Computed values

formula  space group  system  theory  result
KNi2BeAs  I4/mmm  -  r2SCAN+rVV10  largest atomic moment 0.24 μB; magnetisation 0.08 T; size of the spin polarisation at Fermi level 23 %
LiAlCr4O8  F-43m  element: Li  r2SCAN+U  mean binding energy of the Li 4.80 eV per atom; mean voltage for removing all the Li 4.80 V; swelling with the Li, against the emptied crystal 1.5 %; energy above rivals with all the Li removed 99 meV per atom; mean voltage of taking out all its Li 4.80 V
LiV2O5  P4/nmm  -  r2SCAN+U  largest atomic moment 0.64 μB; magnetisation 0.00 T; lead of parallel spins over the best other order -19 meV per magnetic atom
Eu6N3Br2F  P-3m1  -  r²SCAN  volume 20.7 Å³/atom